Calculated properties

CH3OH* → CH2OH* + H* on Ru(0001) precovered with 2.0 CH2CHCHCH2/nm², slab area 1.02 × 10⁻¹⁴ cm² per cell | r2SCAN+rVV10//rev-vdW-DF2 (remark: the same calculation in rev-vdW-DF2 missed its lab check on clean surfaces' barriers; any barrier to entering the layer is left out) | TS energy vs. gas-phase reactant 0.03 eV
N2H4* → NH2NH* + H* on Mo(321) precovered with 3.0 (CH3)3CN/nm², slab area 1.67 × 10⁻¹⁴ cm² per cell | r2SCAN+rVV10//rev-vdW-DF2 (remark: the same calculation in rev-vdW-DF2 missed its lab check on clean surfaces' barriers; the layer has a lower arrangement that the search missed; the search may have missed a lower arrangement of the layer; any barrier to entering the layer is left out) | TS energy vs. gas-phase reactant -1.18 eV
Rh(CH2CHCH2)3* → Rh(CH2CHCH2)2(CH2CHCH)* + H* on Rh(211) precovered with 2.2 CH2CHCH2/nm², slab area 1.78 × 10⁻¹⁴ cm² per cell | RPBE//rev-vdW-DF2 | TS energy vs. gas-phase reactant 1.95 eV | transition-state destabilisation relative to the clean surface, both energies referenced to the gas (positive = less stable) 3.00 eV